DFT results

MgB (Fmmm) by r2SCAN -> average Mg Bader charge 1.07 e, average B Bader charge -1.07 e
HfZr2N (Immm) by r2SCAN -> average Hf Bader charge 0.30 e, average Zr Bader charge 0.90 e, average N Bader charge -2.10 e
CsYCoCl6 (C2) by r2SCAN+U+rVV10 -> average Cs Bader charge 0.90 e, average Y Bader charge 2.19 e, average Co Bader charge 1.29 e, average Cl Bader charge -0.73 e
NiPtP (P21/m) by r2SCAN -> average Ni Bader charge 0.28 e, average Pt Bader charge -0.24 e, average P Bader charge -0.04 e
IrNi15Ge4 (P4/mmm) by r2SCAN -> average Ni Bader charge -0.02 e, average Ir Bader charge -0.51 e, average Ge Bader charge 0.19 e
ScPd3 (P63/mmc) by r2SCAN -> average Sc Bader charge 1.67 e, average Pd Bader charge -0.56 e
TcVSe4 (Cm) by r2SCAN+rVV10 -> average V Bader charge 1.34 e, average Tc Bader charge 0.62 e, average Se Bader charge -0.49 e
PtSi (platinum silicide) (P6_3/mmc) by r2SCAN -> average Pt Bader charge -1.04 e, average Si Bader charge 1.04 e